Task: estimate the kinetic Monte Carlo on the mean of r2SCAN and BEEF-vdW result for oxygen on Rh(111), after 300 L of O2 at 600 K (remark: a bulk oxide is more stable).
Answer: atomic oxygen coverage Θ 0.53 ML

Q: What does r2SCAN (VASP, relaxed, arrangements: 3, force limit: 0.015) give for P diffusion along Si⁴⁺–O–Si⁴⁺ in a-SiO2 (model F, site 5, ∠Si–O–Si = 117°, q = +1)?
A: The E_f (relative to the atom in c-Si and the same-charge host) is 2.48 eV.

Q: What does r2SCAN (VASP, relaxed, force limit: 0.04, spin orbit: False) give for the Sn dopant occupying Si site 1 in plane 1 of an amorphous Ti0.50Si0.50 contact to Si (3 Ti and 3 Si nearest neighbors, sample 7)?
A: The ΔE_seg (bulk reference) is -0.46 eV, the electron barrier height shift is -0.039 eV and the volume increase due to the dopant is 8.11 Å³.

Task: estimate the r2SCAN result for In for Ge in plane 3 (site 3, with 2 Ge and 2 Si as neighbours) at a contact of amorphous Ti0.50(Si,Ge)0.50 on Si0.5Ge0.5, sample 10.
Answer: volume increase due to the dopant 0.401 Å³, energy remaining after the dopant is removed -3e-05 eV and residual volume change after dopant removal (absolute value) 0.24 Å³

Q: What does r2SCAN (our DFT code, free layers: 2, k points: 12, layers: 4) give for oxygen on Re(0001) at -2% strain?
A: The adsorption energy of oxygen at a coverage of 1/4 ML is -3.67 eV and the Φ(1/4 ML) − Φ(clean) is 0.03 eV.

Task: estimate the r2SCAN result for Ga_Si in the film at the a-Ti0.50Si0.50/Si interface (wide sample 3, site 20, coordination: 6 Ti, 4 Si).
Answer: volume increase due to the dopant 2.16 Å³, energy remaining after the dopant is removed -0.00047 eV and residual volume change after dopant removal (absolute value) 0.30 Å³

Q: What does HSE06 (our DFT code, unrelaxed, k points: 2, spin orbit: False) give for the Sb-for-Si substitution at plane 5, site 1 (4-fold coordinated by Si) in a-Ti0.50Si0.50-on-Si contact sample 14?
A: The ΔE_seg (bulk reference) is -0.05 eV and the electron barrier height shift is -0.916 eV.

Q: What does BEEF-vdW (VASP) give for oxygen on a monolayer of Mo on W(110), after 10 L of O2 at 300 K?
A: The E_ad of the most recently adsorbed O atoms is -3.11 eV and the mean ΔE_ads per adsorbed O atom is -3.73 eV.